First-principles data

formula; symmetry; case; theory; remark; result
amorphous InGaZnO4 of low density (4.75 g/cm³); -; "O atom (bonded to 1 In, 1 Ga and 2 Zn; 3.30 Å from the defect) at an O vacancy (charge +2; the missing O was bonded to 1 In and 2 Ga; nearest metals In at 2.5 Å, Ga at 2.6 Å, Ga at 2.8 Å, Zn at 3.3 Å and Zn at 3.3 Å)"; HSE06 on r2SCAN geometries; "such values missed their lab check; a learned potential made the glass; the sign means little, as η is near 1"; quadrupole coupling C_Q of ¹⁷O -2.54 MHz
CrB-type CaSi; Cmcm; r2SCAN structure, axes c < a < b; GGA-PBEsol; -; "product ρλ of resistivity and mean free path (constant mean free path, along a) 26.9 ×10⁻¹⁶ Ω m²; product ρλ of resistivity and mean free path (constant mean free path, along b) 43.2 ×10⁻¹⁶ Ω m²; product ρλ of resistivity and mean free path (constant mean free path, along c) 18.4 ×10⁻¹⁶ Ω m²; product ρλ of resistivity and mean free path (constant mean free path, from the conductivity's mean over directions) 26.2 ×10⁻¹⁶ Ω m²"
[CH3][N]1[SiH]2[N]([CH3])[C]12[CH3] adsorbed on Ir(111); -; -; detailed balance with unit sticking on r2SCAN+rVV10//rev-vdW-DF2; "the same calculation in rev-vdW-DF2 missed its lab check on binding energies; a pose with a barely broken bond is lower; some starts fell apart, so it may be short-lived"; "log10 of the desorption rate constant in s⁻¹ (200 °C) -27.3; log10 of the desorption rate constant in s⁻¹ (300 °C) -18.8; log10 of the desorption rate constant in s⁻¹ (400 °C) -12.9"
gaseous WOBr⁻; -; triplet, anion of: bromooxotungsten; PBE0-D3(BJ)//ωB97X-D3(BJ); "the singlet is spin-contaminated, so the true gap is probably about twice this; a ground state's spin is unsure"; electronic energy of the singlet relative to the triplet 0.27 eV